Q: What does r2SCAN meta-GGA give for YBiTe3 [R3m]?
A: The magnetic moment per atom is 0.00 μB per atom.

Task: estimate the HSE06 hybrid DFT result for LiSCN [R3m, rhombohedral].
Answer: magnetic moment per atom 0.00 μB per atom

Task: estimate the HSE06 hybrid DFT result for Na2Cu2ZrS4 (sodium copper zirconium sulfide) [C2/m, monoclinic].
Answer: magnetic moment per atom 0.00 μB per atom

Task: estimate the DFT (PBEsol) result for Pt4Cd3Ge5 (platinum cadmium germanide) [P-43m, cubic].
Answer: magnetic moment per atom 0.00 μB per atom

Task: estimate the HSE06 hybrid DFT result for AuAsTe2 [P3m1].
Answer: magnetic moment per atom 0.00 μB per atom

Task: estimate the r2SCAN meta-GGA result for BeAs (beryllium arsenide) [Cmcm, orthorhombic].
Answer: magnetic moment per atom 0.00 μB per atom

Q: What does r2SCAN meta-GGA give for LuAlGeO5 [Pbam]?
A: The magnetic moment per atom is 0.00 μB per atom.

Q: What does r2SCAN meta-GGA give for Mg2CdZn3 intermetallic [P63/mmc, hexagonal]?
A: The magnetic moment per atom is 0.00 μB per atom.

Task: estimate the r2SCAN meta-GGA result for Pd4CuInSi [P4/mmm].
Answer: magnetic moment per atom 0.00 μB per atom

Q: What does r2SCAN meta-GGA give for NaZn3ScS5 [P-3m1]?
A: The magnetic moment per atom is 0.00 μB per atom.

Q: What does r2SCAN+D4 give for TiO(OH)2 [Amm2, orthorhombic]?
A: The magnetic moment per atom is 0.00 μB per atom.

Task: estimate the r2SCAN+rVV10 result for Bi2Mg2Te5 (bismuth magnesium telluride) [P-3m1, trigonal].
Answer: magnetic moment per atom 0.00 μB per atom

Q: What does r2SCAN meta-GGA give for Ca2MgWO6 (calcium magnesium tungsten oxide) [R3, rhombohedral]?
A: The magnetic moment per atom is 0.00 μB per atom.

Q: What does r2SCAN meta-GGA give for K2Se3 (potassium selenide) [Cmc21, orthorhombic]?
A: The magnetic moment per atom is 0.00 μB per atom.

Task: estimate the r2SCAN meta-GGA result for Ag3SnF7 (silver tin fluoride) [Cm, monoclinic].
Answer: magnetic moment per atom 0.00 μB per atom

Task: estimate the r2SCAN meta-GGA result for PtAlO2 (platinum aluminum oxide) [R-3m, rhombohedral].
Answer: magnetic moment per atom 0.00 μB per atom